Calculated properties

PET-OMAD-S (machine-learned potential) run on ZnSiN2 (P3m1), at 3 GPa finished: lowest optical-branch frequency at the BZ center (negative for an imaginary mode) = 172.8 cm^-1
MACE-MPA-0 (machine-learned potential) run on CN₃V₄ (#47) finished: lowest optical-branch frequency at the BZ center (negative for an imaginary mode) = 31.55 cm^-1
PET-OMat-S (machine-learned potential) run on C₂K₂Pt (#164), +3% biaxial strain in the (11-20) plane finished: lowest optical-branch frequency at the BZ center (negative for an imaginary mode) = 45.58 cm^-1
EAM (force field) run on hcp Ni (P63/mmc), +3% biaxial strain in the (0001) plane finished: lowest optical-branch frequency at the BZ center (negative for an imaginary mode) = 153.7 cm^-1
GGA-PBE run on Ge₃Pb (#63), on the lattice of SnGe3 finished: lowest optical-branch frequency at the BZ center (negative for an imaginary mode) = 26.04 cm^-1
GGA-PBEsol run on alpha-gallium mononitride, +0.5% uniaxial strain along [11-20] finished: lowest optical-branch frequency at the BZ center (negative for an imaginary mode) = 136.3 cm^-1, one-third of the trace of the high-frequency dielectric tensor = 5.914, isotropically averaged refractive index n(λ → ∞) = 2.432 [expt.: unstrained GaN (P63mc): electronic permittivity = 5.3, refractive index = 2.5 (298 K)]
PET-OMat-S (machine-learned potential) run on AlAs₅AuIn₄P (#8) finished: lowest optical-branch frequency at the BZ center (negative for an imaginary mode) = 38.46 cm^-1
PET-OMat-S (machine-learned potential) run on W3AlC2 (P63/mmc) finished: lowest optical-branch frequency at the BZ center (negative for an imaginary mode) = 36.39 cm^-1
PBEsol+D3 run on trigonal tellurium (#154) finished: lowest optical-branch frequency at the BZ center (negative for an imaginary mode) = 82.57 cm^-1
GFN1-xTB (tight binding) run on hexagonal graphite (carbon), -0.5% biaxial strain in the (0001) plane finished: lowest optical-branch frequency at the BZ center (negative for an imaginary mode) = 20.91 cm^-1
MACE-MPA-0 (machine-learned potential) run on AlAsInP (#25) finished: lowest optical-branch frequency at the BZ center (negative for an imaginary mode) = 84.90 cm^-1
SevenNet-l3i5 (machine-learned potential) run on As₂Ga₂InSb (#156) finished: lowest optical-branch frequency at the BZ center (negative for an imaginary mode) = 42.56 cm^-1
PBE+D3 run on magnesium silicon nitride (MgSiN₂) (#160) finished: lowest optical-branch frequency at the BZ center (negative for an imaginary mode) = 189.8 cm^-1
PET-OMAD-S (machine-learned potential) run on C₆HfTa₅ (#164) finished: lowest optical-branch frequency at the BZ center (negative for an imaginary mode) = 71.63 cm^-1
optB88-vdW run on AgBaBi (#194) finished: lowest optical-branch frequency at the BZ center (negative for an imaginary mode) = 15.16 cm^-1
SevenNet-l3i5 (machine-learned potential) run on CuNiP (#189) (remark: doubtful: it relaxed to a cell whose proportions differ from the given one's by over 8%) finished: lowest optical-branch frequency at the BZ center (negative for an imaginary mode) = -78.76 cm^-1
PET-OMat-S (machine-learned potential) run on Cu₂NiZn (#123) finished: lowest optical-branch frequency at the BZ center (negative for an imaginary mode) = 158.6 cm^-1
GGA-PBE run on Zr5SiN8 (F-43m) finished: lowest optical-branch frequency at the BZ center (negative for an imaginary mode) = 30.44 cm^-1, optical anisotropy Δn (ne − no) = 0.000
GGA-PBE run on CdN₂Si (#160) finished: lowest optical-branch frequency at the BZ center (negative for an imaginary mode) = 116.8 cm^-1
PET-OMat-S (machine-learned potential) run on CLu₂NSc₆ (#225) finished: lowest optical-branch frequency at the BZ center (negative for an imaginary mode) = 58.23 cm^-1
PET-MAD-S 1.6 (machine-learned potential) run on PbSi4C5 (I-4) finished: lowest optical-branch frequency at the BZ center (negative for an imaginary mode) = 184.6 cm^-1
GGA-PBE run on ScInN2 (P3m1) finished: lowest optical-branch frequency at the BZ center (negative for an imaginary mode) = 119.2 cm^-1, one-third of the trace of the high-frequency dielectric tensor = 6.964
GGA-PBEsol run on C11b AlCr₂ (#139), +1% uniaxial strain along [110] finished: lowest optical-branch frequency at the BZ center (negative for an imaginary mode) = 211.8 cm^-1
GGA-PBEsol run on ruthenium(IV) sulfide (RuS₂) (#205), on the lattice of FeS2 finished: lowest optical-branch frequency at the BZ center (negative for an imaginary mode) = 207.5 cm^-1
GGA-PBEsol run on MgO₂Zn (#156), at 3 GPa finished: lowest optical-branch frequency at the BZ center (negative for an imaginary mode) = 130.5 cm^-1, one-third of the trace of the high-frequency dielectric tensor = 3.771
vdW-DF-C09 run on potassium hexafluorobromate(V) (KBrF₆) (#148) finished: lowest optical-branch frequency at the BZ center (negative for an imaginary mode) = 103.1 cm^-1
GGA-PBE run on KNbO3 (Amm2), -2% uniaxial strain along [100] finished: lowest optical-branch frequency at the BZ center (negative for an imaginary mode) = 169.2 cm^-1, one-third of the trace of the high-frequency dielectric tensor = 4.890 [expt.: unstrained KNbO3 (Amm2): electronic permittivity = 4.69]
GGA-PBE run on ScAg2 (I4/mmm), +1.5% uniaxial strain along [110] finished: lowest optical-branch frequency at the BZ center (negative for an imaginary mode) = 110.9 cm^-1
SevenNet-l3i5 (machine-learned potential) run on InN₃Sc₂ (#164), at 3 GPa finished: lowest optical-branch frequency at the BZ center (negative for an imaginary mode) = 119.1 cm^-1
GFN1-xTB (tight binding) run on In₄P₃Sb (#215), +0.8% biaxial strain in the (001) plane finished: lowest optical-branch frequency at the BZ center (negative for an imaginary mode) = 25.03 cm^-1
GGA-PBEsol run on barium metatitanate (BaTiO₃) (#38) finished: lowest optical-branch frequency at the BZ center (negative for an imaginary mode) = -76.79 cm^-1, one-third of the trace of the high-frequency dielectric tensor = 6.032, isotropically averaged refractive index n(λ → ∞) = 2.456 [expt.: refractive index = 2.395 (orthorhombic, at 589 nm, least principal value); BaTiO3 (P4mm): electronic permittivity = 5.4]
RPBE run on moly disulfide (MoS₂), two-dimensional crystal, +1% uniaxial strain along a shortest lattice vector finished: lowest optical-branch frequency at the BZ center (negative for an imaginary mode) = 269.7 cm^-1